HSE predicts that In(Ga) in GaAl7N8 in Cm (ordered alloy, elemental reference states for all atomic chemical potentials) (remark: not checked against measurements) has a formation energy with Fermi level in mid gap of 1.87 eV, a most stable charge with Fermi level in mid gap of 0.00 e and a formation energy with Fermi level at valence band top (charge 0) of 1.87 eV.
r²SCAN with HSE06 band edges predicts that W(B) in c-BP (each chemical potential set to the energy per atom of the pure element) (remark: not converged with the cell's size; not checked against measurements) has a formation energy with Fermi level in mid gap of 5.88 eV and a most stable charge with Fermi level in mid gap of 0.00 e.